## cleavage of the Si–Ge bond by aqueous HF2⁻ in the Si(GeH3)(OH)2-GeH3 cluster model of SiGe, no further explicit waters, etchant at 1 mol/L, associative path
ωB97M-V/SMD//B3LYP-D4 results
remark: this method missed its lab check; with so few waters the separated reactants lie too high, so the etchant seems too reactive
E_elec(PC) rel. to isolated reactants: -122.1 kJ mol⁻¹